Compound; Symmetry; Case; Theory; Result
In5AlSb6; Pmm2; neutral missing In atom (site 2 of 3), 24-atom simulation cell; DFT-PBEsol; computed energy separation between the highest filled and lowest empty states 0.000 eV
InS (indium monosulfide); C2/m; two-dimensional crystal, layer number N = 1; r2SCAN+D4; electron affinity 3.61 eV
CsRbH4P2O8; Pm; -; DFT-PBEsol; me* 0.49 m_0
(0 0 1) RuNiSi2 surface; P2_1; slab thickness = 4.6 Å; DFT-PBEsol; "mean nearest-neighbour distance 2.353 angstrom; film thickness (nucleus to nucleus) 2.954 angstrom; shortest interatomic distance 2.315 angstrom"